Formula  Case  Method  Calculated smallest valence-to-conduction band gap at the same k-point [eV]
rutile iron difluoride  +2% biaxial strain parallel to (001), zero out-of-plane strain  rSCAN  1.127